Simulation summary

GW (G0W0@PBEsol) run on C7H4BrNS (P2_1, #4), at 4.5 GPa finished: calculated direct gap Eg,dir = 3.625 eV
PBEsol run on Zn3Co2Mn (Cmmm, #65), biaxial ε∥ = +1%, (001) plane finished: net magnetic moment μ = 0.87 μB/atom